Computed values

1. gaseous SbCl3(OMe2)⁺, doublet, cation of: trichloro(dimethyl ether)antimony: ωB97X-D3(BJ) highest Hirshfeld spin population on one Cl atom 0.29, Hirshfeld spin population on the dimethyl ether ligand 0.16